DFT results

| formula | space group | theory | density [g/cm³] | energy above competing phases [meV/atom] | states at Fermi level [per eV per atom] |
|---|---|---|---|---|---|
| ordered In₀.₅Ga₀.₅Bi | P4̄m2, no. 115 | DFT-PBEsol | 9.09 | 35 | 0.21 |